First-principles data

optB88-vdW predicts that the (101) surface plane of NbTaC₂ (I4₁/amd) (11.9 Å film) has a theoretical energy gap of 0.00 eV.
HSE predicts that Cu5Al (P-62m) has a theoretical energy gap of 0.00 eV.
HSE predicts that the (100) surface of LaAgCuGe2 (I-4m2) (8.5 Å film) has a theoretical energy gap of 0.00 eV.
r²SCAN gives the (100) surface of HfCo2B2 (I4/mmm) (5.1 Å film) a theoretical energy gap of 0.00 eV.
r²SCAN predicts that NiPtSr₂O₆ (R3̄) (remark: doubtful: the gap is so narrow that the bands may be crossed or inverted) has a theoretical energy gap of 0.11 eV.
sX-LDA gives MgCd2Te3 (Cmc21) a theoretical energy gap of 1.68 eV.
GGA-PBEsol predicts that Cu₅Ru (C2/m) has a theoretical energy gap of 0.00 eV.
r2SCAN+D3(BJ) gives TiBaS₄ (C2/c) a theoretical energy gap of 1.58 eV.
HSE03 gives Ag₃CuBa₂O₄ (C2/m) a theoretical energy gap of 2.78 eV.
PBEsol+DMFT gives the (112̄0) surface plane of NiCoIn₂Sb₂ (R3m) (4.3 Å film) a theoretical energy gap of 0.00 eV.
HSEsol predicts that Cs3H2F (I4/mmm) has a theoretical energy gap of 3.47 eV.
HISS predicts that the (100) surface of Ti4Co (I4/m) (7.0 Å film) has a theoretical energy gap of 0.00 eV.
mBEEF gives AlZn₃ (P4/mmm) a theoretical energy gap of 0.00 eV.
HSE gives a (112̄0)-cut slab of AgPt₂ (about 12 Å thick ({110} on the underlying cubic axes), with Au for the outermost Ag) a theoretical energy gap of 0.00 eV.
HSE gives Al₂Ru₃B₂ (Cmmm) a theoretical energy gap of 0.00 eV.
TM predicts that the (100) surface plane of CuAg₈ (P1̄) (9.4 Å film) has a theoretical energy gap of 0.00 eV.
HSEsol+SOC gives the (112̄0) surface plane of strontium metatantalate (SrTa₂O₆) (P3̄1m) (10.6 Å film) a theoretical energy gap of 5.80 eV. When bulk SrTa2O6 (orthorhombic, Pnma) is measured, the band gap is 4.4 eV.
r2SCAN+SOC predicts that the (101̄0) surface plane of Nb₂Ta₆Ti (P3̄m1) (8.0 Å film) has a theoretical energy gap of 0.00 eV.
HSE12 gives SnCdPb₂Se₄ (R3m) a theoretical energy gap of 0.80 eV.
GGA-PBEsol predicts that Mg2Cd3STe4 (Cm) has a theoretical energy gap of 1.17 eV.
TASK gives the (001) surface plane of barium hexafluorosilicate (BaSiF₆) (Fm3̄m) (12.8 Å film) (remark: doubtful) a theoretical energy gap of 8.67 eV.
DFT-LDA gives Sr₃Al₃Ge₂NbO₁₄ (P321) a theoretical energy gap of 3.98 eV.
HSE06+D3 gives HfSe2I2 (P-1) a theoretical energy gap of 2.09 eV.
vdW-DF3-opt2 gives the (101̄0) surface plane of Al₃PdCa₂ (P6₃/mmc) (9.7 Å film) a theoretical energy gap of 0.00 eV.
HISS predicts that RhLaGe₂ (Cmcm) has a theoretical energy gap of 0.00 eV.
r²SCAN predicts that a (100)-cut slab of AgBa₂ (about 12 Å thick) has a theoretical energy gap of 0.00 eV.
TM predicts that Cu₃Pd₂Y₂ (C2/m) has a theoretical energy gap of 0.00 eV.
HSE12s gives the (110) surface plane of AlCuNi₂ (Pmmm) (8.2 Å film) a theoretical energy gap of 0.00 eV.
r²SCAN gives zinc metastannate (ZnSnO₃) (R3̄c) a theoretical energy gap of 2.00 eV. Experiment gives ZnSnO3 (phase not stated) a band gap of 3.5 eV (1e+20 carriers per cm³).
HSE predicts that the (110) surface of Zr2PdGa (P4/mmm) (4.3 Å film) has a theoretical energy gap of 0.00 eV.
HSE predicts that BiFr₂F₆ (P3̄m1) has a theoretical energy gap of 0.00 eV.
r²SCAN predicts that a (100)-cut slab of Ga₃Ta₅ (about 10 Å thick, with In for the outermost Ga) has a theoretical energy gap of 0.00 eV.